Computed values

Calculations on lanthanum substituted on the hafnium site at the 180° domain wall on (010) in ferroelectric Pca2_1 HfO<sub>2</sub> (tetragonal pattern maintained, polar layers aligned, -2% biaxial strain orthogonal to the polar axis, defect charge q = -1, located at (0, 0, 0) of the non-polar parent cell, one defect per 52 Å² of wall) with LDA on r2SCAN+rVV10 geometries (remark: not checked against measurements; uncorrected for its images' field, which can attract the wall) yield an absolute energy difference between the two domains of 0.001 eV.
With LDA on r2SCAN+rVV10 geometries, we obtain for polar orthorhombic Pca2₁ Hf<sub>0.5</sub>Zr<sub>0.5</sub>O<sub>2</sub> with an O vacancy at the 180° domain wall on (010) (with the tetragonal pattern kept and the polar layers in register, cations ordered in planes that alternate along c, at -1% biaxial strain across the polar axis, charge 0, defect at (0.25, 0.75, 0.25) of the non-polar parent's cell, 3-fold O site, one defect per 53 Å² of wall) (remark: not checked against measurements) an absolute energy difference between the two domains of 0.003 eV.